the transition state of the gas-phase reaction CoCp(CO)2 + Si(OCH3)(OSiH3)3 → Co(CH3O)(CO)2 + Si(OSiH3)3(cyclo[CHCHCHCHCH]) (triplet path, step 2 of 2; second reactant: a molecular model of a methoxy group; surface modeled: silica) was studied in ωB97X-D3(BJ), where its length of the Co–C bond that is cleaved in the reaction equals 2.25 Å, its cobalt-carbon bond order from Mayer analysis for the bond that the reaction breaks equals 0.60, its length of the Si–O bond that is cleaved in the reaction equals 2.71 Å, its silicon-oxygen bond order from Mayer analysis for the bond that the reaction breaks equals 0.08, its Co–O separation for the bond created by the reaction equals 1.88 Å and its Mayer bond order of the new Co–O bond made by the reaction equals 0.57. the gas-phase ligand exchange Co(Me-amd)2 + Al(CH3)3 → Co(Me-amd)(CH3) + Al(Me-amd)(CH3)2 (Me-amd: N,N'-dimethylacetamidinate) was studied in ωB97X-D3(BJ), where its new Co–C bond length in the first product equals 1.99 Å, its Mayer bond order of the new Co-C bond in the first product equals 1.02, its net atomic charge of Co in the first product by Hirshfeld partitioning equals 0.42 e, its Al-N bond length in the second product (bond formed by the reaction) equals 1.94 Å, its BO_Mayer(Al–N) of the new bond in product 2 equals 1.28 and its partial atomic charge of aluminum in the second product (Hirshfeld method) equals 0.49 e. the transition state of the gas-phase protolysis Co(EtCp)2 + HCOOH → Co(EtCp)(HCOO) + EtCpH (quartet path; EtCpH: 1-ethylcyclopentadiene) was studied in ωB97X-D3(BJ), where its bond-breaking Co···C distance equals 2.25 Å, its Mayer bond order for the Co-C bond being cleaved equals 0.80, its bond-breaking H···O distance equals 1.26 Å, its Mayer bond order for the H-O bond being cleaved equals 0.43, its d(Co–O) of the forming bond equals 2.02 Å and its Mayer bond order of the forming Co-O bond equals 0.38. the Co(CH₂CHCH₂)(CO)₃ + SiCl₄ → CoCl(CO)₃ + SiCl₃CH₂CHCH₂ ligand-exchange transition state in the gas phase (triplet path, step 2 of 2) was studied in ωB97X-D3(BJ), where its length of the Co–C bond that is cleaved in the reaction equals 2.56 Å, its cobalt-carbon bond order from Mayer analysis for the bond that the reaction breaks equals 0.44, its length of the Si–Cl bond that is cleaved in the reaction equals 2.32 Å, its silicon-chlorine bond order from Mayer analysis for the bond that the reaction breaks equals 0.69, its Co–Cl separation for the bond created by the reaction equals 2.47 Å and its Mayer bond order of the new Co–Cl bond made by the reaction equals 0.44.